Simulation summary

We ran r2SCAN on Au2InAlS2Se2 (C2, #5) (-3% biaxial strain in the (010) plane, other dimensions held) (remark: without LO-TO splitting) and found that its highest optical phonon frequency at Γ is 481 cm-1.
We ran AK13 on Sr2Au2MgO2Se2 (I4/mmm, #139) (remark: doubtful) and found that its mean clamped-ion dielectric constant is 6.773 and its orientationally averaged refractive index in the long-wavelength limit is 2.603.